r2SCAN+rVV10 predicts that SiHMe3 adsorbed on bare amorphous InGaZnO4 (molecularly adsorbed at 0.86 per nm²) (remark: one small patch, and a learned potential made the glass; at best metastable, as a reacted form is lower in r2SCAN+rVV10) has a shortest bond from adsorbate H to surface Zn of 1.74 Å, a largest change in Si-H bond length on adsorption of 0.067 Å and a largest change in Si-C bond length on adsorption of -0.015 Å.

transition-state theory on HSE06-D3(BJ)//r2SCAN+rVV10 gives Mo(CO)6 adsorbed on a full inhibitor layer of acetic acid (bound by AcOH + OH* → C2H3O2* + H2O; 3.4 per nm²), less one molecule per cell, on amorphous SiO2 with 4.1 OH per nm² (1.45 nm² cell) (remark: not checked against measurements; one patch of a glass that a learned potential made; the slab has a lower form; with estimated vibrations) a Arrhenius activation energy of molecular desorption (250 °C) of 0.54 eV, a log10 of the rate constant of molecular desorption in s⁻¹ (150 °C) of 10.0, a log10 of the rate constant of molecular desorption in s⁻¹ (250 °C) of 11.2 and a log10 of the rate constant of molecular desorption in s⁻¹ (350 °C) of 12.0.

PBEsol on HSE06 geometries predicts that the (C_{Si} + Cr_{i}) complex in diamond cubic elemental silicon (#227) (charge 0, spin 2, about Cs symmetry, nucleus: C with 3 Si at 1.91 to 1.94 Å and 1 Cr at 2.08 Å, part of the defect, 2.08 Å from the atom with the most spin) (remark: rough, as it's sensitive to the k-mesh) has an isotropic ¹³C hyperfine coupling a of -2.19 MHz and an axial ¹³C hyperfine coupling b (A∥ = a + 2b) of -1.34 MHz.

r²SCAN predicts that the point defect C_{Al} in alpha-aluminium oxide (#167) (charge +3, C1 but nearly C3 symmetry, local vibrational mode: the 2nd highest of 3) (remark: its lab check passed, but had no case like this) has a harmonic wavenumber of 1383 cm-1, a harmonic wavenumber (¹³C in place of ¹²C at the defect's C) of 1343 cm-1 and a harmonic wavenumber (¹⁸O in place of ¹⁶O at an O 1.30 Å from the defect's C) of 1373 cm-1.

RPBE on r2SCAN+rVV10 geometries predicts that one Pd atom on free-standing pristine monolayer InSe (remark: the same calculation in r2SCAN+rVV10 missed its lab check) has a binding energy (at its deepest site, against the free atom, positive if bound) of 2.90 eV and an energy relative to the free atom (at the transition state for passing through) of -1.50 eV.

B2GP-PLYP-D3(BJ)//ωB97X-D3(BJ) gives fragmentation of a free ZrI molecule into Zr⁺ + I⁻ by inelastic electron scattering (remark: not checked against measurements; a ground state's spin is unsure; an atom's spin-orbit lowering may be too small) a thermochemical threshold energy at 0 K of 6.93 eV.

r2SCAN ΔSCF on HSE06 geometries predicts that an O atom (bonded to 1 Si at 1.66 Å and 1 P at 1.66 Å with an angle of 148°; bonded to the added P; 0.1 Å into the Si from the Si/SiO2 interface at the channel's upper face) at a Si dangling bond (backed by two Si and one O) with P in place of the Si (charge 0; 0.5 Å into the Si from the Si/SiO2 interface at the channel's upper face) in a stack of HfO2/SiO2/Si(001) (remark: atoms' shifts narrowly missed their lab check; one small model of the interface) has a core-level O 1s binding-energy shift (relative to the same atom without the defect) of 0.12 eV.

r2SCAN with HSE06 band edges + a polaron self-interaction correction gives the point defect Zr_{Al} in zincblende aluminum monophosphide (optimal growth conditions for doping, Zr at -1.75 eV and Al at -0.12 eV on a chemical-potential scale where the pure elements are 0) (remark: not checked against measurements) a formation energy with Fermi level at valence band top (charge 0) of 2.65 eV.

RPBE + dilute-defect thermodynamics predicts that the point defect Al_{Cu} in Al3Cu2 (#164) (remark: not checked against measurements) has an effective (Arrhenius) formation energy at 300 °C (stoichiometric crystal) of 1.20 eV, an effective (Arrhenius) formation energy at 300 °C (0.2 at.% excess Al) of 1.18 eV and an effective (Arrhenius) formation energy at 300 °C (0.2 at.% excess Cu) of 1.22 eV.

PBEsol gives rock salt AlN with Ca on 12.5% of the cation sites and Zr on 12.5% of the cation sites (stress-free, one quasi-random Al36Ca6Zr6N48 cell) (remark: the same calculation in r2SCAN+rVV10 missed its lab check) an energy relative to the wurtzite phase of 163.9 meV per formula unit.

PBEsol predicts that Cu/m-HfO2(-111) (single adatom, clean surface) (remark: the same calculation in r2SCAN+rVV10 missed its lab check on barriers) has a hopping diffusion barrier in the easiest direction of 0.602 eV.

RPBE//rev-vdW-DF2 predicts that the reaction TiCpCl3* + SiCl3* → TiCpCl2* + SiCl4* on Si-terminated TiSi(210) (axes b < c < a) (remark: this method puts whole depositions too far uphill) has a reaction energy (each species adsorbed separately) of 0.69 eV.

r2SCAN ΔSCF on r2SCAN+rVV10 geometries predicts that a Se atom (in HSe, which has no bond to the surface; bonded to H; accepting 4 H bonds from N) of reacted H2Se (split into HSe (with no bond to the surface) and H (on N)) on β-Si3N4 (0001) with surface densities of 6.0 nm⁻² for NH2 and 6.0 nm⁻² for NH (at a coverage of 0.67/nm²) (remark: not checked against measurements; other products may be lower) has a core-level Se 3d5/2 binding-energy shift (relative to Se bonded to 2 H in gaseous H2Se) of -5.52 eV, an initial-state part of the Se 3d5/2 shift (relative to Se bonded to 2 H in gaseous H2Se) of -3.56 eV and a final-state (screening) part of the Se 3d5/2 shift (relative to Se bonded to 2 H in gaseous H2Se) of -1.96 eV.

LAK on r2SCAN geometries gives an O atom (bonded to 2 In and 1 Ga; 2.76 Å from the defect) at interstitial H (charge +1; as a hydroxyl; nearest metals In at 2.7 Å, In at 2.7 Å, In at 2.7 Å, Ga at 3.0 Å and In at 3.3 Å) in amorphous In-Ga oxide (In:Ga = 1:1) (remark: such values missed their lab check; a learned potential made the glass) a quadrupole coupling C_Q of ¹⁷O of -2.93 MHz.

CCSD(T)//ωB97X-D3(BJ) predicts that electron-impact dissociative attachment of ZrH2Cl2 gas forming ZrHCl2 and H⁻ (remark: not checked against measurements) has a thermochemical threshold energy at 0 K of 2.28 eV.

RPBE gives a single Cu adatom at an A-type step on Cu(111) with Bi in every other edge site (remark: the adatom is metastable, as it's lower once it enters or rearranges the surface; the added element's arrangement is assumed) an energy at the step's foot relative to the terrace of -0.361 eV.

harmonic transition-state theory on optB88-vdW//rev-vdW-DF2 gives the surface reaction Al(CH3)ClI_ads → AlClI_ads + CH3_ads on Al3Ta(110), Al termination (remark: the same calculation in rev-vdW-DF2 missed its lab check on barriers; the saddle has no imaginary mode on a rigid slab) a log10 of the forward rate constant in s⁻¹ (200 °C) of 4.3, a log10 of the forward rate constant in s⁻¹ (300 °C) of 5.7, a log10 of the forward rate constant in s⁻¹ (400 °C) of 6.8, a log10 of the backward rate constant in s⁻¹ (300 °C, per site at unit coverages) of 9.9 and a log10 of the reaction probability per collision from the gas (300 °C) of 0.0.

r2SCAN-D4//ωB97X-D3(BJ) gives electron-impact dissociative attachment of CrO3 gas forming CrO2 and O⁻ (remark: not checked against measurements; the double hybrid and the other functionals disagree) a thermochemical threshold energy at 0 K of 3.52 eV.

transition-state theory on optB88-vdW//r2SCAN+rVV10 gives the reaction AlMe3 → AlMe2* + Me* (AlMe3 = trimethylaluminium) on bare tungsten(110) (supercell area 1.13 nm², p_gas = 10 Pa) (remark: r2SCAN+rVV10 missed its lab check on sticking probabilities; an upper limit; no saddle was found) a log10 of the reaction probability per collision (250 °C) of 0.0.

ωB97X-D3(BJ) gives the gas-phase abstraction TS connecting the reactants GeH4 + CH3 to the products GeH3 + CH4 (doublet reaction channel) a Ge-H distance (breaking bond) of 1.62 Å, a Ge-H Mayer bond order (breaking bond) of 0.77, a C-H distance (forming bond) of 1.68 Å and a C-H Mayer bond order (forming bond) of 0.23.

optB88-vdW//rev-vdW-DF2 gives HCOOH* dissociation into HCO* and OH* on Ir(211) (remark: the same calculation in rev-vdW-DF2 missed its lab check) an activation barrier from the adsorbed reactant of 0.47 eV and an energy of the transition state relative to the gas-phase reactant of -0.65 eV.

LAK with a full core hole on r2SCAN geometries gives an O atom (neighbours Zn at 1.98 Å (which has 4 O), In at 2.12 Å (5 O), In at 2.13 Å (5 O), In at 2.31 Å (6 O)) in a-InZnO (In:Zn = 1:3) (no defects, quench #2, broadening = 1 eV, energy calibrated to expt. ZnO peak) (remark: such values missed their lab check; a learned potential made the glass) an onset of the O K-edge absorption (where the cross-section reaches 0.25 Mb) of 531.58 eV, a centroid of the O K-edge absorption (over 528 to 548 eV) of 538.65 eV, a peak energy of the O K-edge absorption (1st of 4 peaks) of 533.2 eV, a peak energy of the O K-edge absorption (2nd of 4 peaks) of 539.4 eV, a peak energy of the O K-edge absorption (3rd of 4 peaks) of 542.1 eV and a peak energy of the O K-edge absorption (4th of 4 peaks) of 546.1 eV.

LDA predicts that wurtzite AlN with 16.7% Mg and 8.33% Ta on the cation sublattice ((0001) layer, -3% biaxial strain, one quasi-random Al36Mg8Ta4N48 structure, lowest polarization-inversion path found with no constraint on the path, 48 formula units) (remark: not checked against measurements) has a switching barrier of 94.5 meV per formula unit.

r2SCAN + transition-state theory with r2SCAN vibrations predicts that lanthanum disilicide (#141) (0.2 atomic percent excess lanthanum) (remark: this method missed its lab check on diffusion in compounds; leaves out a mechanism that could be faster; a lower path may exist) has a Arrhenius activation energy at 300 °C of the net-transport (not tracer) diffusivity of Si (in the basal plane) of 0.60 eV, a log10 of the net-transport (not tracer) diffusivity of Si in cm²/s at 100 °C (in the basal plane) of -12.2, a log10 of the net-transport (not tracer) diffusivity of Si in cm²/s at 300 °C (in the basal plane) of -9.4, a log10 of the net-transport (not tracer) diffusivity of Si in cm²/s at 400 °C (in the basal plane) of -8.6, a prefactor of the net-transport (not tracer) diffusivity of Si (in the basal plane) of 8e-05 cm²/s and an activation volume of the net-transport (not tracer) diffusivity of Si (in the basal plane) of -0.11 atomic volumes.